DFT results

formula; space group; case; theory; result
ZnLuPO; C2/m; -; MACE-MPA-0+D3(BJ) (machine-learned potential); cell volume per atom 15.5 A^3/atom
LiTaO2; P63/mmc; (11-20) surface, 4.3 Å film; HSE06 hybrid DFT; calculated bandgap energy 0.34 eV
Sn2Au9Ca3; C2/m; Zr replacing Ca (18-fold site), substituted fraction x = 1/6; r2SCAN+D3(BJ); DOS within ~0.4 eV of EF 0.388 states/eV per atom
ZnAu2PtBa6; R3; neutral Ba vacancy (site 1 of 2), 30-atom supercell; r2SCAN+SOC; DOS within ~0.4 eV of EF 0.764 states/eV per atom